DFT results

crystal, symmetry, case, method, remark, result, lab value
RbKAuSb, Ama2, -, r²SCAN, -, cell parameter a 6.784 angstrom; lattice parameter b 7.880 angstrom; unit-cell edge length c 10.79 angstrom, -
LaZrSbO6, P312, "(11-20) facet, 8.1 Å film", HSE06, -, CBM depth below vacuum 3.37 eV, -
L12 TaRh3, -, -, TM, -, DOS within ~0.4 eV of E_F 0.598 states/eV per atom, -
Ca3La2, R-3m, "point defect v_Ca (q = 0) (next to 9 Ca and 3 La), 35-atom cell", r2SCAN+rVV10, -, DOS within ~0.4 eV of E_F 1.283 states/eV per atom, -
K2Li2SeTe, P4mm, "neutral Se vacancy, 48-atom cell, from the pure elements", PBEsol, -, formation enthalpy 4.33 eV, -
ZrIBr2, Amm2, "point defect Se_I, 1 in 8", MS1, -, calculated max. energy gap near E_F 0.264 eV; calculated highest occupied to lowest unoccupied eigenvalue gap 0.000 eV, -
cobalt, P6/mmm, "(0001) facet, 5.6 Å film", LDA, -, electron work function 4.66 eV, "Co (P63/mmc): work function 5.2 eV (single crystal, (0001) face, angle-resolved photoemission)"
Mg3Y2, P4/mmm, -, r2SCAN+D3(BJ)-ATM, -, DOS within ~0.2 eV of E_F 0.764 states/eV per atom, -
Ti5NbZn6, Immm, -, MACE-MPA-0 (machine-learned potential), -, lowest zone-centre optic mode frequency (negative when imaginary) 103.4 cm⁻¹, -
V5Sb4, I4/m, "(110) facet, 20.7 Å film", HSE06, -, DOS within ~0.2 eV of E_F 0.460 states/eV per atom, -
ordered AlAs0.5Sb0.5, P3m1, "(11-20) facet, 4.2 Å film", r²SCAN, -, E_vac − E_VBM 5.68 eV, -
Ag2HgSnSe2Te2, Fmm2, -, mBEEF, -, DOS within ~0.4 eV of E_F 0.127 states/eV per atom, -
Cs2CdAsH, P2_1/m, -, r²SCAN, -, "calculated direct gap E_g,dir 1.803 eV", -
YGa2AlN4, Pmm2, -, AM05, doubtful: it includes the strain energy of another functional's geometry, formation enthalpy -0.84 eV per atom, -
H2Cd2SO6, C2/c, -, HSE06, -, calculated max. energy gap near E_F 4.548 eV; calculated highest occupied to lowest unoccupied eigenvalue gap 4.548 eV, -
Ga4BNP4, Cm, "(010) facet, 3.6 Å film", r2SCAN+D3(BJ)-ATM, -, E_vac − E_VBM 5.74 eV, -